Calculated properties

Compound & Symmetry & System & Method & Remark & Result \\
\hline
Sc6SbSe5 & C2/m & S substituting for Se (site 1 of 3), 1 in 20 & MACE-MPA-0 (machine-learned potential) & - & substitution energy -0.6 eV \\
monoclinic AuHf2Pt & P2_1/m, monoclinic & - & hybrid DFT (HSE06) & doubtful: it includes the strain energy of another functional's geometry & formation energy -0.9 eV per atom \\
HfS2Se2Ta & - & Hf-site vanadium in a sheet, substitution level 1/6 & DFT-PBEsol & doubtful: the moment doesn't fit the electron count, so bands are partly filled on this k-mesh & net spin moment of the cell 1.171 μB; largest spin moment on one atom 1.181 μB \\
Cu2GaAlO4 & Imm2 & Hg substituting for Cu (site 2 of 3), 1 in 8 & r2SCAN+rVV10 & - & net spin moment of the cell 1 μB; largest spin moment on one atom 0.179 μB \\
trigonal In3Mg3Pt2Rh & P31m, trigonal & neutral Mg on the In site (Mg_{In}), 54 atoms per supercell, pure elements as reference & DFT (r2SCAN) & doubtful: it includes the strain energy of another functional's geometry & formation energy -0.1 eV \\
hexagonal At2Pb & P6_3mc, hexagonal & atomically thin sheet, 4-layer slab & r2SCAN+rVV10 & - & calculated band gap 2.0 eV \\
tetragonal Au8Pt & I4/mmm, tetragonal & - & DFT (r2SCAN) & - & volume 17 Å³ per atom \\
cubic CoCr4GaS8 & F-43m, cubic & S-site P (P_{S}) (next to 1 Co and 3 Cr), substitution level 1/32 & HSE12s & - & largest spin moment on one atom 3.226 μB \\
orthorhombic Bi2LaSb2(010) slab & Cmcm, orthorhombic & 13.7 Å thick film & DFT (LDA) & doubtful: it includes the strain energy of another functional's geometry & surface energy 0.4 J/m² \\
trigonal HgS2SeZn2 & P3m1, trigonal & Hg-site Mg (Mg_{Hg}), substitution level 1/4 & DFT-PBEsol & - & substitution energy -2.5 eV \\
Ni3Co4Al & P4/mmm & - & DFT-PBEsol & - & magnetic moment 0.9 μB per atom \\
cubic BiSbZr6 & Pm-3, cubic & Bi-site Cd (Cd_{Bi}), substitution level 1/4 & PET-OMat-S (machine-learned potential) & - & substitution energy 0.5 eV \\
tetragonal CoNi6Ti & P4/mmm, tetragonal & Ni-site Cu (Cu_{Ni}) (site 2 of 2), substitution level 1/24 & GAM & - & density of states within about 0.4 eV of the Fermi level 1.044 states/eV per atom; spin polarisation near the Fermi level -70.51 %; net spin moment of the cell 15.19 μB; largest spin moment on one atom 2.094 μB \\
trigonal Mo2Ti & P-3m1, trigonal & - & PET-MAD-S 1.6 (machine-learned potential) & - & elastic constant C44 82.91 GPa; Poisson's ratio (Hill average) 0.324; longitudinal speed of sound in a polycrystal 5.688 km/s; transverse speed of sound in a polycrystal 2.903 km/s; elastic Debye temperature 386.1 K \\
Sc3In2Te6 & C2/m & (110) surface, 11.9 Å film & TM & - & ionization energy 4.7 eV \\
CsY2Br7 & Cmmm & - & mBEEF & - & formation energy -2.2 eV per atom \\
rhombohedral F6InNi & R-3, rhombohedral & - & DFT-PBEsol & doubtful & lowest optical phonon at the zone centre (negative if imaginary) -53.50 cm⁻¹ \\
rhombohedral Rh2Y3 & R-3, rhombohedral & neutral H interstitial defect (H_{i}), 30 atoms per supercell, pure elements as reference & SevenNet-l3i5 (machine-learned potential) & - & formation energy -0.7 eV \\
monoclinic Au2Ca4Sr(100) slab & P2_1/m, monoclinic & 7.6 Å thick film & DFT-PBEsol & - & surface energy 0.6 J/m² \\
trigonal Cu2MgSi2Sr & P-3m1, trigonal & neutral Cu on the Mg site (Cu_{Mg}), 24 atoms per supercell & DFT-PBEsol & - & density of states within about 0.4 eV of the Fermi level 0.402 states/eV per atom \\
Ca2CuO3 & Immm & Y substituting for Ca, 10% Y & DFT-PBEsol & - & density of states within about 0.4 eV of the Fermi level 0.174 states/eV per atom \\
VPt3 & P63/mmc & (0001) surface, 8.9 Å film & DFT-PBEsol & - & density of states within about 0.2 eV of the Fermi level 0.812 states/eV per atom; spin polarisation near the Fermi level 37.73 %; largest spin moment on one atom 1.105 μB \\
orthorhombic CoPtRuTa & Pmmm, orthorhombic & Co-site Mn (Mn_{Co}), substitution level 1/8 & DFT (r2SCAN) & - & density of states within about 0.4 eV of the Fermi level 0.533 states/eV per atom; spin polarisation near the Fermi level -29.64 %; net spin moment of the cell 14.69 μB; largest spin moment on one atom 3.703 μB \\
orthorhombic BeS3Zn2(010) slab & Imm2, orthorhombic & 21.9 Å thick film & MGGAC & - & electron affinity 2.8 eV \\